Computed values

At the r²SCAN+U level, Na3Cr5O8 (R-3m) shows a N(EF) of 0.021 per eV per atom. At the r²SCAN+rVV10 level, CrTiO4 (Cmmm) shows a N(EF) of 0.11 per eV per atom. According to r2SCAN, LiV2F6 (P42/mnm) has a N(EF) of 0.31 per eV per atom. At the r2SCAN level, HfWN3 (Cmcm) shows a N(EF) of 0.25 per eV per atom. At the r2SCAN level, Y4AsP2 (C2/c) shows a N(EF) of 0.372 per eV per atom. At the r2SCAN level, ScFe2Si2 (I4/mmm) shows a N(EF) of 0.35 per eV per atom. According to r2SCAN, NaAlP2 (I-4m2) has a N(EF) of 0.121 per eV per atom. At the r2SCAN level, NbOsB (Pmma) shows a N(EF) of 0.438 per eV per atom. According to r2SCAN, Na2Rh3PdB4 (C222) has a N(EF) of 0.19 per eV per atom. According to r²SCAN+rVV10, Bi3IrI2 (C2/m) has a N(EF) of 0.37 per eV per atom. According to optB86b-vdW, BaRhSi (P4/nmm) has a N(EF) of 0.817 per eV per atom. At the r²SCAN+U level, CrGeO4 (I41md) shows a N(EF) of 0.039 per eV per atom.